Calculated properties

When CdIn2SiO6 [Cmc21] is calculated with DFT-r2SCAN, the formation enthalpy is -2.04 eV/atom.